Computed values

wurtzite AlN (P63mc), Hf on Al's site, charge 0, spin 1/2, about Cs symmetry
functional: PBEsol on HSE06 geometries
spin population summed over all Al atoms: 0.38 electrons
spin population summed over all Hf atoms: 0.27 electrons
spin population summed over all N atoms: 0.35 electrons

α-Al2O3, pair made of a fluorine atom occupying an oxygen lattice site and a zinc atom occupying an aluminum lattice site, q = +1, S = 1/2, approximately C1 symmetry
functional: r2SCAN on HSE06 geometries
spin population summed over all Al atoms: -0.02 electrons
spin population summed over all F atoms: 0.00 electrons
spin population summed over all O atoms: 0.97 electrons
spin population summed over all Zn atoms: 0.05 electrons